Calculated properties

## [Mg(HO2)(OH)(H2O)3] in water, trigonal bipyramidal, singlet, ligand bound by 1 O, protonated at O; ligand, in any protonation state: peroxide
ωB97M-V/SMD//B3LYP-D4 with no outer waters results
intrinsic atomic orbital charge on Mg: 1.66 e
intrinsic atomic orbital charge on the HO2 ligand: -0.85 e
mean intrinsic atomic orbital charge per water ligand: 0.03 e
intrinsic atomic orbital charge on the hydroxide ligand: -0.90 e
intrinsic atomic orbital charge on the most positive H: 0.436 e

## [Mg(NH3)(H2O)5]²⁺(aq), singlet octahedral complex
ωB97M-V/SMD//B3LYP-D4 with no outer waters results
intrinsic atomic orbital charge on Mg: 1.66 e
intrinsic atomic orbital charge on the ammonia ligand: 0.07 e
mean intrinsic atomic orbital charge per water ligand: 0.05 e
intrinsic atomic orbital charge on the most positive H: 0.435 e

## [Mg(H2PO4)(H2O)5]⁺(aq), octahedral, singlet, ligand bound by 1 phosphoryl O, protonated at phosphoryl O ×2; ligand, in any protonation state: phosphate
ωB97M-V/SMD//B3LYP-D4 with no outer waters results
intrinsic atomic orbital charge on Mg: 1.66 e
intrinsic atomic orbital charge on the H2PO4 ligand: -0.83 e
mean intrinsic atomic orbital charge per water ligand: 0.03 e
intrinsic atomic orbital charge on the most positive H: 0.437 e

## [Mg(C6H4O2)(H2O)4] in water, octahedral, singlet, ligand bound by 2 phenolic O; ligand, in any protonation state: catecholate
ωB97M-V/SMD//B3LYP-D4 with no outer waters results
intrinsic atomic orbital charge on Mg: 1.65 e
intrinsic atomic orbital charge on the catecholate ligand: -1.84 e
mean intrinsic atomic orbital charge per water ligand: 0.05 e
intrinsic atomic orbital charge on the most positive H: 0.432 e

## aqueous [MgF(H2O)5]⁺, octahedral, singlet
ωB97M-V/SMD//B3LYP-D4 with no outer waters results
intrinsic atomic orbital charge on Mg: 1.67 e
intrinsic atomic orbital charge on the F ligand: -0.92 e
mean intrinsic atomic orbital charge per water ligand: 0.05 e
intrinsic atomic orbital charge on the most positive H: 0.433 e